Computed values

MgBeSe2 (space group Pna21, No. 33), (110) surface plane
functional: DFT (r2SCAN)
surface formation energy: 0.43 J/m²

ZrPdAgAu (space group Pmn21, No. 31), (010) surface plane
functional: DFT (r2SCAN)
surface formation energy: 1.39 J/m²

Li2Sn3Br8 (space group C2/m, No. 12), (111) surface plane
functional: DFT (r2SCAN)
surface formation energy: 0.06 J/m²

Pd4VMo7N6 (space group R3m, No. 160), (0001) surface plane
functional: DFT (r2SCAN)
surface formation energy: 1.48 J/m²

AlSb (space group P42/mnm, No. 136), (201) surface plane
functional: DFT (r2SCAN)
surface formation energy: 0.56 J/m²

K2CeHgF8 (space group P4/n, No. 85), (112) surface plane
functional: DFT (r2SCAN)
surface formation energy: 0.33 J/m²

MnFeAl2 (space group I4/mmm, No. 139), (112) surface plane
functional: DFT (r2SCAN)
surface formation energy: 1.64 J/m²

TlAg2Zn2(AsO4)3 (space group I41/acd), (100) surface
functional: DFT (r2SCAN)
remark: may be polar
surface formation energy: 0.80 J/m²

Ba3PtO4 (space group I4/mmm, No. 139), (101) surface plane
functional: DFT (r2SCAN)
surface formation energy: 0.80 J/m²

CsCuThSe2S (space group Cmcm, No. 63), (010) surface plane
functional: DFT (r2SCAN)
surface formation energy: 0.24 J/m²

BaHfZrOs3PdAl2 (space group Pmmn, No. 59), (001) surface plane
functional: DFT (PBEsol)
surface formation energy: 0.20 J/m²

ZrTe (space group I41md, No. 109), (110) surface plane
functional: r2SCAN+rVV10
surface formation energy: 1.35 J/m²